Relaxed structures from a DFT study of the etch step (*N)(*O)2Si(NH2) + HF(g) + NH3(g) → (*N)(*O)SiF(NH2) + *OH + NH3(g) (HF breaking the Si-O back bond, with NH3 as the proton's relay) on amorphous Si2N2O with 1.7 NH2, 3.4 OH and 3.4 NH per nm²

They can include metastable forms, forms that only their symmetry keeps from distorting, and reference structures, such as a clean host or a free molecule. Many lattices were held, and may come from another functional. Learned potentials proposed many of the starting structures, and made any amorphous part.

A slab (1 F, 28 H, 39 N, 18 O and 35 Si atoms), relaxed in r2SCAN+rVV10 with the first 43 atoms held:
121
Lattice="10.922 0 0 0.0679 10.7905 0 0 0 27.5" pbc="T T F"
H 0.708 9.594 6
H 10.115 7.177 6.79
N 0.896 10.101 6.853
H 7.609 5.787 6.981
H 4.85 7.588 7.139
H 3.106 3.447 7.18
H 0.412 4.178 7.151
H 6.426 8.573 7.28
H 3.903 5.499 7.486
H 7.761 3.693 7.649
O 9.733 1.228 7.785
H 4.053 0.94 7.923
N 7.094 8.241 7.956
Si 10.594 10.637 7.956
N 2.712 3.195 8.079
Si 4.576 6.609 8.206
Si 7.427 6.565 8.23
Si 10.137 7.73 8.165
N 9.49 9.339 8.226
N 7.232 0.273 8.261
Si 1.631 9.395 8.302
H 3.095 9.39 8.338
N 7.762 3.069 8.437
Si 1.142 3.917 8.402
H 6.286 0.528 8.525
Si 8.35 1.501 8.583
N 0.922 7.84 8.628
Si 3.59 1.934 8.909
Si 7.85 9.495 8.861
N 6.018 6.035 9.082
N 8.939 6.819 9.06
N 0.775 10.541 9.269
N 3.588 7.161 9.469
O 0.424 2.97 9.571
N 1.164 5.246 9.554
Si 1.85 6.815 9.665
O 4.874 2.335 9.835
O 2.588 1.441 10.069
Si 8.107 3.356 10.133
N 8.503 1.684 10.305
N 9.365 4.446 10.44
Si 9.002 6.091 10.548
Si 0.161 4.258 10.594
Si 1.46 0.438 10.608
N 7.652 9.662 10.623
Si 6.158 5.461 10.724
N 6.686 3.826 10.954
Si 3.83 7.175 11.191
Si 7.761 0.543 11.264
Si 5.56 2.567 11.298
O 10.331 6.619 11.29
N 2.097 7.256 11.347
O 2.446 10.025 11.265
N 7.52 6.314 11.361
O 4.793 5.89 11.494
N 0.45 1.046 11.895
N 6.258 1.106 11.977
Si 1.792 8.778 12.066
N 0.123 9.117 12.093
O 4.385 8.368 12.156
O 4.6 3.364 12.31
N 0.425 4.029 12.318
Si 7.951 9.221 12.342
N 8.795 10.739 12.55
Si 10.41 7.645 12.556
Si 10.466 10.631 12.692
Si 0.872 2.434 12.861
Si 7.986 6.413 12.997
N 8.811 7.913 12.977
N 2.472 2.248 13.372
Si 5.892 0.195 13.471
N 6.638 9.342 13.469
Si 3.746 3.358 13.662
N 8.948 5.149 13.749
Si 10.723 5.067 13.707
N 0.341 6.736 13.704
N 2.284 8.673 13.718
Si 3.953 8.983 13.664
N 4.283 10.68 13.763
O 3.203 4.814 14.129
O 10.899 2.183 14.231
N 6.791 6.433 14.176
O 10.704 10.507 14.335
Si 3.261 1.145 14.466
O 6.595 0.995 14.711
Si 6.384 8.038 14.67
Si 1.355 7.663 14.775
N 4.422 2.387 14.923
O 6.54 3.865 14.905
Si 7.62 5.064 14.929
N 4.734 8.213 14.96
Si 0.316 0.944 15.23
N 0.586 4.581 15.16
H 4.198 7.466 15.402
H 10.855 9.176 15.413
N 1.988 0.681 15.543
H 0.337 3.674 15.523
Si 2.239 5 15.46
Si 6.162 2.374 15.557
N 2.323 6.671 15.788
H 7.699 0.21 15.944
O 0.471 8.504 15.869
O 7.264 8.205 16.07
F 7.886 2.371 16.203
H 2.233 10.707 16.189
H 3.423 3.42 16.349
H 9.562 1.715 16.416
H 7.658 7.348 16.361
N 8.201 5.483 16.498
O 10.363 1.172 16.588
H 9.214 5.544 16.555
O 2.8 4.096 16.689
H 2.176 6.906 16.765
H 7.662 9.585 16.815
N 7.875 10.607 16.898
H 8.758 0.006 17.217
N 5.721 2.1 17.22
H 7.867 4.915 17.267
H 7.109 0.332 17.445
H 4.753 2.183 17.493
H 6.326 2.47 17.938

A slab (1 F, 28 H, 39 N, 18 O and 35 Si atoms), relaxed in r2SCAN+rVV10 with the first 43 atoms held:
121
Lattice="10.922 0 0 0.0679 10.7905 0 0 0 27.5" pbc="T T F"
H 0.708 9.594 6
H 10.115 7.177 6.79
N 0.896 10.101 6.853
H 7.609 5.787 6.981
H 4.85 7.588 7.139
H 3.106 3.447 7.18
H 0.412 4.178 7.151
H 6.426 8.573 7.28
H 3.903 5.499 7.486
H 7.761 3.693 7.649
O 9.733 1.228 7.785
H 4.053 0.94 7.923
N 7.094 8.241 7.956
Si 10.594 10.637 7.956
N 2.712 3.195 8.079
Si 4.576 6.609 8.206
Si 7.427 6.565 8.23
Si 10.137 7.73 8.165
N 9.49 9.339 8.226
N 7.232 0.273 8.261
Si 1.631 9.395 8.302
H 3.095 9.39 8.338
N 7.762 3.069 8.437
Si 1.142 3.917 8.402
H 6.286 0.528 8.525
Si 8.35 1.501 8.583
N 0.922 7.84 8.628
Si 3.59 1.934 8.909
Si 7.85 9.495 8.861
N 6.018 6.035 9.082
N 8.939 6.819 9.06
N 0.775 10.541 9.269
N 3.588 7.161 9.469
O 0.424 2.97 9.571
N 1.164 5.246 9.554
Si 1.85 6.815 9.665
O 4.874 2.335 9.835
O 2.588 1.441 10.069
Si 8.107 3.356 10.133
N 8.503 1.684 10.305
N 9.365 4.446 10.44
Si 9.002 6.091 10.548
Si 0.161 4.258 10.594
Si 1.454 0.442 10.612
N 7.671 9.674 10.626
Si 6.163 5.471 10.728
N 6.692 3.834 10.954
Si 3.826 7.17 11.187
Si 7.775 0.549 11.27
Si 5.552 2.595 11.286
O 10.332 6.618 11.287
N 2.095 7.255 11.345
O 2.442 10.026 11.267
N 7.524 6.317 11.378
O 4.799 5.896 11.494
N 0.437 1.041 11.899
N 6.264 1.133 11.979
Si 1.786 8.778 12.063
N 0.117 9.114 12.086
O 4.553 3.423 12.229
O 4.386 8.355 12.152
N 0.405 4.015 12.329
Si 7.968 9.222 12.335
Si 10.413 7.639 12.557
N 8.791 10.754 12.578
Si 10.475 10.626 12.714
Si 0.851 2.42 12.887
Si 7.989 6.416 13.021
N 8.816 7.917 12.979
N 2.474 2.243 13.315
Si 5.844 0.16 13.38
N 6.635 9.355 13.426
Si 3.737 3.358 13.603
Si 10.724 5.06 13.721
N 0.343 6.727 13.702
N 2.28 8.661 13.714
Si 3.946 8.948 13.66
N 4.277 10.646 13.7
N 8.948 5.152 13.77
O 3.228 4.787 14.17
N 6.823 6.471 14.236
O 10.934 2.138 14.285
O 10.723 10.481 14.341
Si 3.275 1.131 14.38
O 6.576 0.953 14.742
N 4.505 2.321 14.726
Si 6.414 8.094 14.687
Si 1.351 7.655 14.778
H 7.511 0.722 14.882
O 6.571 3.876 14.956
Si 7.643 5.091 14.985
N 4.752 8.226 14.963
N 0.596 4.566 15.165
Si 0.37 0.879 15.284
H 4.232 7.471 15.413
N 2.071 0.655 15.482
H 0.326 3.669 15.544
Si 2.241 4.991 15.483
H 10.813 9.132 15.49
Si 6.01 2.473 15.664
N 2.342 6.672 15.772
O 0.468 8.461 15.891
O 7.332 8.44 16.01
H 2.347 10.738 16.179
H 7.744 7.639 16.38
F 7.485 2.239 16.46
N 8.253 5.432 16.546
H 9.259 5.556 16.597
O 10.628 0.976 16.719
H 2.182 6.903 16.748
O 2.706 4.131 16.774
H 3.64 3.883 16.874
H 9.776 0.494 17.03
H 8.08 9.885 17.108
H 4.246 2.109 17.238
N 5.181 2.488 17.182
H 7.955 4.829 17.302
N 8.554 10.599 17.664
H 7.85 0.592 17.769
H 5.681 2.375 18.05
H 8.734 10.204 18.58

A slab (1 F, 28 H, 39 N, 18 O and 35 Si atoms), relaxed in r2SCAN+rVV10 with the first 43 atoms held:
121
Lattice="10.922 0 0 0.0679 10.7905 0 0 0 27.5" pbc="T T F"
H 0.708 9.594 6
H 10.115 7.177 6.79
N 0.896 10.101 6.853
H 7.609 5.787 6.981
H 4.85 7.588 7.139
H 3.106 3.447 7.18
H 0.412 4.178 7.151
H 6.426 8.573 7.28
H 3.903 5.499 7.486
H 7.761 3.693 7.649
O 9.733 1.228 7.785
H 4.053 0.94 7.923
N 7.094 8.241 7.956
Si 10.594 10.637 7.956
N 2.712 3.195 8.079
Si 4.576 6.609 8.206
Si 7.427 6.565 8.23
Si 10.137 7.73 8.165
N 9.49 9.339 8.226
N 7.232 0.273 8.261
Si 1.631 9.395 8.302
H 3.095 9.39 8.338
N 7.762 3.069 8.437
Si 1.142 3.917 8.402
H 6.286 0.528 8.525
Si 8.35 1.501 8.583
N 0.922 7.84 8.628
Si 3.59 1.934 8.909
Si 7.85 9.495 8.861
N 6.018 6.035 9.082
N 8.939 6.819 9.06
N 0.775 10.541 9.269
N 3.588 7.161 9.469
O 0.424 2.97 9.571
N 1.164 5.246 9.554
Si 1.85 6.815 9.665
O 4.874 2.335 9.835
O 2.588 1.441 10.069
Si 8.107 3.356 10.133
N 8.503 1.684 10.305
N 9.365 4.446 10.44
Si 9.002 6.091 10.548
Si 0.161 4.258 10.594
Si 1.454 0.442 10.612
N 7.67 9.673 10.626
Si 6.163 5.471 10.728
N 6.692 3.834 10.954
Si 3.826 7.17 11.187
Si 7.775 0.549 11.27
Si 5.552 2.595 11.286
O 10.331 6.617 11.288
N 2.094 7.254 11.345
O 2.441 10.025 11.266
N 7.524 6.316 11.378
O 4.799 5.897 11.495
N 0.437 1.041 11.899
N 6.263 1.132 11.978
Si 1.785 8.777 12.063
N 0.116 9.114 12.087
O 4.552 3.423 12.226
O 4.386 8.355 12.151
N 0.404 4.015 12.329
Si 7.968 9.222 12.335
Si 10.412 7.639 12.558
N 8.791 10.753 12.578
Si 10.475 10.626 12.715
Si 0.851 2.42 12.887
Si 7.987 6.416 13.021
N 8.815 7.917 12.98
N 2.474 2.242 13.313
Si 5.843 0.16 13.379
N 6.633 9.354 13.425
Si 3.737 3.357 13.602
Si 10.723 5.06 13.723
N 0.342 6.727 13.703
N 2.279 8.659 13.713
Si 3.945 8.948 13.659
N 4.276 10.645 13.7
N 8.947 5.152 13.773
O 3.23 4.784 14.172
N 6.82 6.47 14.234
O 10.933 2.139 14.285
O 10.725 10.482 14.341
Si 3.275 1.131 14.379
O 6.576 0.952 14.743
N 4.507 2.319 14.723
Si 6.411 8.093 14.685
Si 1.351 7.654 14.778
H 7.51 0.72 14.884
O 6.572 3.875 14.956
Si 7.641 5.092 14.985
N 4.749 8.225 14.962
N 0.597 4.566 15.166
Si 0.37 0.882 15.285
H 4.229 7.469 15.409
N 2.072 0.66 15.485
H 0.325 3.669 15.546
Si 2.241 4.99 15.483
H 10.816 9.133 15.493
Si 6.009 2.472 15.664
N 2.343 6.67 15.771
O 0.471 8.461 15.893
O 7.329 8.439 16.007
H 2.349 10.747 16.186
H 7.739 7.638 16.379
F 7.481 2.235 16.465
N 8.245 5.438 16.547
H 9.252 5.556 16.604
O 10.625 0.979 16.718
H 2.186 6.901 16.748
O 2.707 4.132 16.776
H 3.642 3.886 16.88
H 9.772 0.495 17.021
H 8.063 9.896 17.079
H 4.239 2.113 17.229
N 5.174 2.493 17.179
H 7.937 4.843 17.306
N 8.555 10.584 17.651
H 7.856 0.57 17.819
H 5.67 2.376 18.049
H 8.77 10.142 18.538

A slab (1 F, 28 H, 39 N, 18 O and 35 Si atoms), relaxed in r2SCAN+rVV10 with the first 43 atoms held:
121
Lattice="10.922 0 0 0.0679 10.7905 0 0 0 27.5" pbc="T T F"
H 0.708 9.594 6
H 10.115 7.177 6.79
N 0.896 10.101 6.853
H 7.609 5.787 6.981
H 4.85 7.588 7.139
H 3.106 3.447 7.18
H 0.412 4.178 7.151
H 6.426 8.573 7.28
H 3.903 5.499 7.486
H 7.761 3.693 7.649
O 9.733 1.228 7.785
H 4.053 0.94 7.923
N 7.094 8.241 7.956
Si 10.594 10.637 7.956
N 2.712 3.195 8.079
Si 4.576 6.609 8.206
Si 7.427 6.565 8.23
Si 10.137 7.73 8.165
N 9.49 9.339 8.226
N 7.232 0.273 8.261
Si 1.631 9.395 8.302
H 3.095 9.39 8.338
N 7.762 3.069 8.437
Si 1.142 3.917 8.402
H 6.286 0.528 8.525
Si 8.35 1.501 8.583
N 0.922 7.84 8.628
Si 3.59 1.934 8.909
Si 7.85 9.495 8.861
N 6.018 6.035 9.082
N 8.939 6.819 9.06
N 0.775 10.541 9.269
N 3.588 7.161 9.469
O 0.424 2.97 9.571
N 1.164 5.246 9.554
Si 1.85 6.815 9.665
O 4.874 2.335 9.835
O 2.588 1.441 10.069
Si 8.107 3.356 10.133
N 8.503 1.684 10.305
N 9.365 4.446 10.44
Si 9.002 6.091 10.548
Si 0.161 4.258 10.594
Si 1.452 0.444 10.61
N 7.674 9.664 10.616
Si 6.155 5.466 10.725
N 6.684 3.829 10.958
Si 3.829 7.194 11.188
Si 7.766 0.542 11.264
Si 5.552 2.575 11.301
O 10.336 6.613 11.285
N 2.098 7.266 11.344
O 2.443 10.041 11.276
N 7.516 6.316 11.366
O 4.8 5.915 11.505
N 0.429 1.044 11.892
N 6.259 1.109 11.973
O 4.37 8.402 12.137
Si 1.798 8.787 12.073
N 0.124 9.118 12.091
O 4.575 3.405 12.288
N 0.442 4.011 12.316
Si 7.957 9.198 12.32
Si 10.419 7.642 12.552
N 8.784 10.734 12.572
Si 10.469 10.625 12.712
Si 0.858 2.407 12.882
Si 7.986 6.401 13
N 8.818 7.9 12.974
N 2.482 2.215 13.332
N 6.611 9.277 13.387
Si 5.93 0.152 13.451
Si 3.669 3.391 13.609
Si 10.75 5.075 13.668
N 8.994 5.154 13.697
N 0.375 6.738 13.68
N 2.303 8.687 13.723
Si 3.976 8.991 13.667
N 4.337 10.694 13.802
O 3.137 4.802 14.194
O 10.932 2.155 14.274
N 6.845 6.389 14.252
O 10.737 10.502 14.336
H 7.678 0.906 14.516
Si 3.293 1.159 14.461
O 6.728 0.866 14.702
Si 6.425 8.043 14.673
Si 1.365 7.673 14.771
N 4.434 2.463 14.859
N 4.763 8.18 14.933
O 6.962 3.682 15.028
Si 7.804 5.08 14.976
N 0.505 4.593 15.156
Si 0.36 0.905 15.291
H 4.197 7.475 15.404
N 2.058 0.692 15.528
H 0.228 3.694 15.527
Si 2.131 4.992 15.521
H 10.826 9.159 15.463
Si 5.68 3.057 15.835
N 2.315 6.673 15.798
O 0.451 8.465 15.868
O 7.337 8.37 16
H 2.27 0.086 16.313
H 7.828 7.592 16.32
H 5.089 5.297 16.443
N 8.458 5.516 16.498
H 9.465 5.66 16.495
O 10.569 1.012 16.7
O 2.473 4.094 16.812
H 2.109 6.919 16.763
H 8.047 9.971 16.842
H 9.631 0.61 16.919
N 5.131 4.37 16.853
F 6.116 2.048 16.992
H 3.442 4.088 17.028
H 7.517 0.677 17.285
H 8.202 4.982 17.317
N 8.277 0.008 17.362
H 5.573 4.43 17.761
H 8.414 10.53 18.337

A slab (1 F, 28 H, 39 N, 18 O and 35 Si atoms), relaxed in r2SCAN+rVV10 with the first 43 atoms held:
121
Lattice="10.922 0 0 0.0679 10.7905 0 0 0 27.5" pbc="T T F"
H 0.708 9.594 6
H 10.115 7.177 6.79
N 0.896 10.101 6.853
H 7.609 5.787 6.981
H 4.85 7.588 7.139
H 3.106 3.447 7.18
H 0.412 4.178 7.151
H 6.426 8.573 7.28
H 3.903 5.499 7.486
H 7.761 3.693 7.649
O 9.733 1.228 7.785
H 4.053 0.94 7.923
N 7.094 8.241 7.956
Si 10.594 10.637 7.956
N 2.712 3.195 8.079
Si 4.576 6.609 8.206
Si 7.427 6.565 8.23
Si 10.137 7.73 8.165
N 9.49 9.339 8.226
N 7.232 0.273 8.261
Si 1.631 9.395 8.302
H 3.095 9.39 8.338
N 7.762 3.069 8.437
Si 1.142 3.917 8.402
H 6.286 0.528 8.525
Si 8.35 1.501 8.583
N 0.922 7.84 8.628
Si 3.59 1.934 8.909
Si 7.85 9.495 8.861
N 6.018 6.035 9.082
N 8.939 6.819 9.06
N 0.775 10.541 9.269
N 3.588 7.161 9.469
O 0.424 2.97 9.571
N 1.164 5.246 9.554
Si 1.85 6.815 9.665
O 4.874 2.335 9.835
O 2.588 1.441 10.069
Si 8.107 3.356 10.133
N 8.503 1.684 10.305
N 9.365 4.446 10.44
Si 9.002 6.091 10.548
Si 0.161 4.258 10.594
Si 1.454 0.443 10.61
N 7.655 9.655 10.616
Si 6.159 5.465 10.726
N 6.687 3.829 10.953
Si 3.832 7.185 11.191
Si 7.767 0.537 11.255
Si 5.567 2.566 11.289
O 10.332 6.61 11.293
N 2.101 7.259 11.347
O 2.444 10.034 11.273
N 7.521 6.308 11.38
O 4.797 5.899 11.499
N 0.428 1.041 11.886
N 6.26 1.102 11.955
Si 1.793 8.781 12.067
N 0.123 9.108 12.077
O 4.386 8.38 12.154
O 4.613 3.374 12.305
N 0.412 4.018 12.324
Si 7.963 9.215 12.328
N 8.797 10.731 12.54
Si 10.416 7.64 12.557
Si 10.466 10.619 12.692
Si 0.83 2.414 12.875
Si 7.993 6.405 13.018
N 8.814 7.908 12.981
N 2.457 2.237 13.304
N 6.639 9.346 13.436
Si 5.918 0.199 13.452
Si 3.675 3.385 13.596
Si 10.744 5.067 13.707
N 0.359 6.734 13.697
N 2.293 8.683 13.72
Si 3.961 9 13.664
N 8.971 5.153 13.763
N 4.308 10.7 13.768
O 3.165 4.832 14.096
N 6.83 6.435 14.249
O 10.9 2.145 14.266
O 10.732 10.471 14.315
Si 3.23 1.15 14.429
O 6.616 1.057 14.661
Si 6.418 8.077 14.66
Si 1.358 7.675 14.778
N 4.356 2.451 14.888
O 6.763 3.754 15.023
Si 7.704 5.076 14.989
N 4.761 8.216 14.952
N 0.597 4.574 15.16
Si 0.333 0.88 15.26
Si 5.985 2.355 15.421
H 4.227 7.449 15.366
N 2.011 0.725 15.529
H 0.338 3.669 15.526
Si 2.24 5.018 15.464
H 10.805 9.134 15.482
N 2.342 6.686 15.782
O 0.445 8.452 15.884
O 7.346 8.414 16.007
H 2.345 0.174 16.335
H 3.299 3.359 16.444
H 7.764 7.616 16.387
N 8.303 5.49 16.54
H 9.308 5.627 16.589
H 7.834 9.7 16.623
O 10.492 0.956 16.671
O 2.825 4.164 16.715
H 9.618 0.537 16.76
H 2.194 6.927 16.757
H 4.401 9.507 16.821
N 6.096 2.005 17.08
F 8.162 10.497 17.089
H 7.995 4.956 17.342
H 6.832 1.374 17.375
N 3.977 10.246 17.379
H 4.601 0.2 17.461
H 5.86 2.678 17.793
H 3.819 9.877 18.311

A slab (1 F, 28 H, 39 N, 18 O and 35 Si atoms), relaxed in r2SCAN+rVV10 with the first 43 atoms held:
121
Lattice="10.922 0 0 0.0679 10.7905 0 0 0 27.5" pbc="T T F"
H 0.708 9.594 6
H 10.115 7.177 6.79
N 0.896 10.101 6.853
H 7.609 5.787 6.981
H 4.85 7.588 7.139
H 3.106 3.447 7.18
H 0.412 4.178 7.151
H 6.426 8.573 7.28
H 3.903 5.499 7.486
H 7.761 3.693 7.649
O 9.733 1.228 7.785
H 4.053 0.94 7.923
N 7.094 8.241 7.956
Si 10.594 10.637 7.956
N 2.712 3.195 8.079
Si 4.576 6.609 8.206
Si 7.427 6.565 8.23
Si 10.137 7.73 8.165
N 9.49 9.339 8.226
N 7.232 0.273 8.261
Si 1.631 9.395 8.302
H 3.095 9.39 8.338
N 7.762 3.069 8.437
Si 1.142 3.917 8.402
H 6.286 0.528 8.525
Si 8.35 1.501 8.583
N 0.922 7.84 8.628
Si 3.59 1.934 8.909
Si 7.85 9.495 8.861
N 6.018 6.035 9.082
N 8.939 6.819 9.06
N 0.775 10.541 9.269
N 3.588 7.161 9.469
O 0.424 2.97 9.571
N 1.164 5.246 9.554
Si 1.85 6.815 9.665
O 4.874 2.335 9.835
O 2.588 1.441 10.069
Si 8.107 3.356 10.133
N 8.503 1.684 10.305
N 9.365 4.446 10.44
Si 9.002 6.091 10.548
Si 0.161 4.258 10.594
Si 1.46 0.439 10.607
N 7.651 9.658 10.611
Si 6.164 5.467 10.731
N 6.686 3.83 10.957
Si 3.833 7.176 11.187
Si 7.758 0.542 11.257
Si 5.553 2.574 11.299
O 10.338 6.616 11.28
N 2.102 7.258 11.346
O 2.456 10.036 11.268
N 7.524 6.318 11.393
O 4.8 5.895 11.502
N 0.434 1.04 11.884
N 6.259 1.11 11.974
O 4.39 8.371 12.144
Si 1.812 8.783 12.067
N 0.141 9.112 12.083
O 4.572 3.384 12.289
N 0.438 4.015 12.313
Si 7.964 9.208 12.314
Si 10.436 7.638 12.547
N 8.797 10.728 12.532
Si 10.464 10.619 12.679
Si 0.85 2.414 12.861
Si 8.021 6.419 13.03
N 8.839 7.921 12.982
N 2.459 2.219 13.333
N 6.639 9.318 13.413
Si 5.927 0.174 13.464
Si 3.69 3.364 13.628
N 9.003 5.144 13.714
Si 10.765 5.062 13.692
N 0.376 6.727 13.684
N 2.309 8.673 13.718
Si 3.983 8.964 13.666
N 4.318 10.66 13.774
O 10.901 2.157 14.25
O 3.183 4.796 14.174
N 6.924 6.45 14.326
O 10.705 10.49 14.317
Si 3.259 1.122 14.425
O 6.643 0.982 14.702
Si 6.434 8.088 14.694
N 4.409 2.378 14.84
O 6.744 3.717 14.753
Si 1.375 7.658 14.765
Si 7.737 4.987 14.927
N 4.769 8.166 14.949
Si 0.34 0.902 15.23
N 0.585 4.569 15.157
Si 6.038 2.36 15.351
H 4.237 7.393 15.353
H 10.886 9.191 15.384
N 2.014 0.662 15.51
H 0.315 3.671 15.531
Si 2.22 4.993 15.519
N 2.337 6.68 15.785
O 0.453 8.482 15.84
H 8.177 8.573 16.018
O 7.215 8.551 16.076
H 2.281 10.768 16.233
N 8.343 4.98 16.533
H 9.538 1.042 16.622
H 9.331 5.202 16.613
O 10.501 1.012 16.656
O 2.632 4.13 16.807
H 2.173 6.924 16.757
N 6.407 2.324 17.018
H 8.143 4.107 17.019
H 3.526 4.298 17.194
H 6.311 1.428 17.477
H 5.925 3.048 17.553
F 4.976 4.71 17.746
H 7.324 6.148 17.728
H 6.319 7.444 17.656
H 5.643 5.707 17.958
N 6.469 6.56 18.144
H 6.606 6.738 19.132

A slab (1 F, 28 H, 39 N, 18 O and 35 Si atoms), relaxed in r2SCAN+rVV10 with the first 43 atoms held:
121
Lattice="10.922 0 0 0.0679 10.7905 0 0 0 27.5" pbc="T T F"
H 0.708 9.594 6
H 10.115 7.177 6.79
N 0.896 10.101 6.853
H 7.609 5.787 6.981
H 4.85 7.588 7.139
H 3.106 3.447 7.18
H 0.412 4.178 7.151
H 6.426 8.573 7.28
H 3.903 5.499 7.486
H 7.761 3.693 7.649
O 9.733 1.228 7.785
H 4.053 0.94 7.923
N 7.094 8.241 7.956
Si 10.594 10.637 7.956
N 2.712 3.195 8.079
Si 4.576 6.609 8.206
Si 7.427 6.565 8.23
Si 10.137 7.73 8.165
N 9.49 9.339 8.226
N 7.232 0.273 8.261
Si 1.631 9.395 8.302
H 3.095 9.39 8.338
N 7.762 3.069 8.437
Si 1.142 3.917 8.402
H 6.286 0.528 8.525
Si 8.35 1.501 8.583
N 0.922 7.84 8.628
Si 3.59 1.934 8.909
Si 7.85 9.495 8.861
N 6.018 6.035 9.082
N 8.939 6.819 9.06
N 0.775 10.541 9.269
N 3.588 7.161 9.469
O 0.424 2.97 9.571
N 1.164 5.246 9.554
Si 1.85 6.815 9.665
O 4.874 2.335 9.835
O 2.588 1.441 10.069
Si 8.107 3.356 10.133
N 8.503 1.684 10.305
N 9.365 4.446 10.44
Si 9.002 6.091 10.548
Si 0.161 4.258 10.594
Si 1.456 0.442 10.608
N 7.655 9.655 10.611
Si 6.164 5.466 10.731
N 6.688 3.828 10.953
Si 3.833 7.176 11.186
Si 7.768 0.535 11.254
Si 5.569 2.565 11.288
O 10.337 6.612 11.286
N 2.101 7.255 11.347
O 2.448 10.033 11.265
N 7.525 6.305 11.397
O 4.796 5.891 11.5
N 0.436 1.042 11.89
N 6.265 1.104 11.959
O 4.392 8.379 12.13
Si 1.798 8.781 12.06
N 0.129 9.11 12.08
O 4.605 3.361 12.302
N 0.426 4.025 12.319
Si 7.961 9.207 12.32
N 8.797 10.727 12.536
Si 10.42 7.639 12.553
Si 10.465 10.618 12.688
Si 0.836 2.425 12.867
Si 8.005 6.402 13.044
N 8.822 7.91 12.977
N 2.454 2.242 13.333
Si 5.915 0.183 13.44
N 6.629 9.334 13.412
Si 3.695 3.373 13.61
Si 3.977 8.984 13.643
Si 10.753 5.067 13.716
N 0.365 6.739 13.699
N 2.305 8.682 13.709
N 4.302 10.688 13.744
N 8.992 5.149 13.764
O 3.209 4.834 14.101
O 10.891 2.16 14.251
N 6.879 6.445 14.31
O 10.712 10.482 14.321
Si 3.243 1.134 14.416
O 6.596 0.998 14.692
Si 6.432 8.087 14.684
Si 1.374 7.677 14.764
N 4.374 2.417 14.889
O 6.762 3.738 14.934
N 4.761 8.203 14.93
Si 7.744 5.042 15.02
N 0.652 4.559 15.139
Si 0.325 0.903 15.23
Si 6.026 2.358 15.415
H 4.209 7.461 15.36
N 2.009 0.674 15.51
Si 2.272 5.024 15.453
H 10.797 9.108 15.511
H 0.292 3.767 15.649
N 2.362 6.696 15.78
O 0.508 8.482 15.893
O 7.306 8.458 16.029
H 7.363 9.399 16.224
H 2.267 10.73 16.185
H 3.387 3.424 16.496
N 8.379 5.148 16.566
O 10.519 1.027 16.668
H 9.573 1.207 16.684
O 2.908 4.237 16.73
H 2.121 6.909 16.745
H 9.036 5.883 16.787
N 6.32 2.161 17.066
H 4.57 5.878 17.247
H 7.919 4.779 17.392
H 5.847 6.939 17.368
H 6.009 1.325 17.538
H 6.378 2.944 17.713
N 5.263 6.278 17.878
H 6.042 5.233 18.433
H 4.761 6.794 18.592
F 6.634 4.446 18.782

A slab (1 F, 25 H, 38 N, 18 O and 35 Si atoms), relaxed in r2SCAN+rVV10 with the first 43 atoms held:
117
Lattice="10.922 0 0 0.0679 10.7905 0 0 0 27.5" pbc="T T F"
H 0.708 9.594 6
H 10.115 7.177 6.79
N 0.896 10.101 6.853
H 7.609 5.787 6.981
H 4.85 7.588 7.139
H 3.106 3.447 7.18
H 0.412 4.178 7.151
H 6.426 8.573 7.28
H 3.903 5.499 7.486
H 7.761 3.693 7.649
O 9.733 1.228 7.785
H 4.053 0.94 7.923
N 7.094 8.241 7.956
Si 10.594 10.637 7.956
N 2.712 3.195 8.079
Si 4.576 6.609 8.206
Si 7.427 6.565 8.23
Si 10.137 7.73 8.165
N 9.49 9.339 8.226
N 7.232 0.273 8.261
Si 1.631 9.395 8.302
H 3.095 9.39 8.338
N 7.762 3.069 8.437
Si 1.142 3.917 8.402
H 6.286 0.528 8.525
Si 8.35 1.501 8.583
N 0.922 7.84 8.628
Si 3.59 1.934 8.909
Si 7.85 9.495 8.861
N 6.018 6.035 9.082
N 8.939 6.819 9.06
N 0.775 10.541 9.269
N 3.588 7.161 9.469
O 0.424 2.97 9.571
N 1.164 5.246 9.554
Si 1.85 6.815 9.665
O 4.874 2.335 9.835
O 2.588 1.441 10.069
Si 8.107 3.356 10.133
N 8.503 1.684 10.305
N 9.365 4.446 10.44
Si 9.002 6.091 10.548
Si 0.161 4.258 10.594
Si 1.462 0.437 10.603
N 7.644 9.648 10.599
Si 6.161 5.452 10.732
N 6.682 3.817 10.948
Si 7.767 0.525 11.235
Si 3.84 7.151 11.178
O 2.468 10.032 11.247
Si 5.574 2.552 11.298
O 10.353 6.597 11.277
N 2.112 7.249 11.344
N 7.521 6.275 11.432
O 4.776 5.842 11.489
N 0.428 1.033 11.875
N 6.279 1.098 11.951
Si 1.826 8.781 12.048
O 4.438 8.348 12.096
N 0.157 9.106 12.06
N 0.433 4.024 12.311
Si 7.961 9.205 12.308
O 4.683 3.287 12.425
Si 10.445 7.635 12.536
N 8.798 10.724 12.506
Si 10.457 10.601 12.649
Si 0.816 2.417 12.852
N 8.844 7.916 12.93
Si 8.011 6.403 13.081
N 2.435 2.212 13.284
Si 5.911 0.187 13.416
N 6.633 9.359 13.393
Si 4.043 8.961 13.609
Si 3.696 3.293 13.678
Si 10.833 5.096 13.694
N 0.443 6.759 13.672
N 2.366 8.683 13.681
N 4.287 10.68 13.677
N 9.101 5.265 13.84
O 10.869 2.149 14.237
O 3.27 4.763 14.178
O 10.644 10.456 14.29
Si 3.127 1.04 14.358
N 7.069 6.607 14.484
O 6.527 0.986 14.728
Si 1.463 7.672 14.735
Si 6.501 8.236 14.786
N 4.816 8.219 14.912
N 4.199 2.294 15.003
N 0.695 4.555 15.119
Si 0.244 0.873 15.206
H 10.97 9.207 15.345
Si 8.34 5.741 15.376
H 4.305 7.494 15.408
N 1.912 0.603 15.466
Si 2.304 5.007 15.504
H 0.324 3.74 15.582
Si 5.498 1.595 15.819
N 2.402 6.682 15.772
O 0.574 8.529 15.815
H 9.969 7.379 16.085
O 7.28 8.82 16.084
H 2.192 10.684 16.16
H 7.288 3.856 16.313
O 7.971 4.566 16.389
N 9.181 6.823 16.409
H 7.988 8.208 16.407
H 3.176 3.307 16.544
H 9.474 0.709 16.615
O 10.407 0.948 16.631
F 4.876 0.379 16.654
H 2.309 6.965 16.742
O 2.839 4.182 16.8
N 6.238 2.669 16.916
H 9.416 6.418 17.306
H 5.594 3.288 17.398
H 6.875 2.277 17.6
